Calculated properties

At the DFT (r2SCAN) level, Mg10Pd9Au2 (space group #139) shows an enthalpy of formation of -0.7 eV per atom.
According to vdW-DF-cx, Cu2ZrBr6 (space group #148) has an enthalpy of formation of -0.8 eV per atom.
At the DFT (r2SCAN) level, Cs6AcSc(AsO4)4 (space group #12) shows an enthalpy of formation of -2.2 eV per atom.
According to DFT (r2SCAN), inverse spinel Mg2TiO4 (space group #74) has an enthalpy of formation of -3.1 eV per atom. In experiments on Mg2TiO4 (Fd-3m), the formation enthalpy is -2164 kJ/mol (298 K).
At the r2SCAN+rVV10 level, RaSeS (space group #11) shows an enthalpy of formation of -1.5 eV per atom.
At the DFT (r2SCAN) level, K4Mo3O10(OH)2 (space group #1) shows an enthalpy of formation of -2.0 eV per atom.
At the DFT (r2SCAN) level, IrTeSe (space group #62) shows an enthalpy of formation of -0.4 eV per atom.
According to r2SCAN+rVV10, Th2GeSi3 (space group #44) has an enthalpy of formation of -0.6 eV per atom.
At the DFT (r2SCAN) level, LaMgAl4 (space group #216) shows an enthalpy of formation of -0.2 eV per atom.
At the r2SCAN+rVV10 level, ThGeF8 (space group #125) shows an enthalpy of formation of -3.4 eV per atom.
At the DFT (r2SCAN) level, K2Rh5B4 (space group #69) shows an enthalpy of formation of -0.3 eV per atom.
At the DFT (r2SCAN) level, BaNb2O3(PO4)2 (space group Cm) shows an enthalpy of formation of -2.9 eV per atom.
According to r2SCAN+rVV10, La2IrAu (space group #225) (ISPIN = 1) has an enthalpy of formation of -0.7 eV per atom.
At the DFT (r2SCAN) level, Mg2CuSb2 (space group I-42d) shows an enthalpy of formation of -0.3 eV per atom.
According to DFT (r2SCAN), Na3ZnB5O10 (space group #14) has an enthalpy of formation of -2.4 eV per atom.
At the DFT (r2SCAN) level, Rh2TiAl (space group #225) shows an enthalpy of formation of -1.1 eV per atom.
At the optB86b-vdW level, AsF5 (space group #194) shows an enthalpy of formation of -2.1 eV per atom.
According to DFT (r2SCAN), HfO(SO4) (space group #15) has an enthalpy of formation of -2.4 eV per atom.
According to DFT (r2SCAN), Er2MgNi2 (space group P4/mbm) has an enthalpy of formation of -0.4 eV per atom.
At the DFT (r2SCAN) level, RhOF (space group #14) shows an enthalpy of formation of -1.3 eV per atom.
According to r2SCAN+rVV10, ThCu2Sn2 (space group #129) has an enthalpy of formation of -0.4 eV per atom.
At the HSE06+D3 level, Al2TeSe (space group #164) shows an enthalpy of formation of -0.6 eV per atom.
At the DFT (r2SCAN) level, SmNi2B2 (space group #15) shows an enthalpy of formation of -0.6 eV per atom.
According to DFT (r2SCAN), Ta2O5 (space group #141) has an enthalpy of formation of -3.1 eV per atom. Experiment gives Ta2O5 (β, orthorhombic) a formation enthalpy of -2047.3 kJ/mol, or -3.0313 eV/atom.
At the DFT (r2SCAN) level, Nb5Sb4 (space group #87) shows an enthalpy of formation of -0.4 eV per atom.
According to BEEF-vdW, SmCu4Al8 (space group #139) has an enthalpy of formation of -0.3 eV per atom.
At the DFT (r2SCAN) level, antiperovskite Y3SnC shows an enthalpy of formation of -0.8 eV per atom.
According to DFT (r2SCAN), cubic perovskite CsCaF3 (space group #221) has an enthalpy of formation of -3.7 eV per atom.
At the DFT (r2SCAN) level, PdAuSn2 (space group Pmma) shows an enthalpy of formation of -0.3 eV per atom.
At the DFT (r2SCAN) level, VAlB4 (space group #191) shows an enthalpy of formation of -0.4 eV per atom.
At the DFT (r2SCAN) level, Pr4Zn2P2O5 (space group #64) shows an enthalpy of formation of -2.6 eV per atom.
According to DFT (r2SCAN), Sc3NiC4 (space group Immm) has an enthalpy of formation of -0.5 eV per atom.